DFT results

1. Si(100)-(2×1):H with one H on each dimer atom, etch step (*Ge)2(*SiH)SiH + H2O2(g) → (*Ge)(*SiH)SiH(OH) + *Ge(OH) (H2O2 breaking the Si-Ge back bond; Ge in place of two of the site's Si neighbours), A = 1.18 nm² per surface cell: RPBE//r2SCAN+rVV10 (remark: r2SCAN+rVV10 missed its lab check on barriers; a lower path may exist; a structure isn't fully relaxed) energy barrier from the adsorbed state 0.93 eV, transition-state energy relative to the separated reactants 1.08 eV, backward reaction barrier 3.69 eV, overall barrier (largest rise from any state to a later one) 1.08 eV
2. non-crystalline SiO<sub>2</sub> with 4.1 surface OH groups per square nanometer, reaction C4H12NSi* + NH3 → C4H14N2Si + H* at a full inhibitor layer of bis(dimethylamino)dimethylsilane (bound by SiMe2(NMe2)2 + H* → SiC4H12N* + C2H7N; 2.1 per nm²), slab cell with a surface area of 1.45 nm²: optB88-vdW//r2SCAN+rVV10 (remark: r2SCAN+rVV10 missed its lab check on layers' densities and losses; one patch of a glass that a learned potential made; the slab has a lower form) reaction barrier from the adsorbed state 1.06 eV, transition-state energy relative to the separated reactants 0.70 eV, ΔE<sub>rxn</sub> (separated reactants → adsorbed products) 0.14 eV, reaction energy including product desorption, relative to the separated reactants 1.40 eV, desorption energy E<sub>des</sub> of the gas-phase product 1.26 eV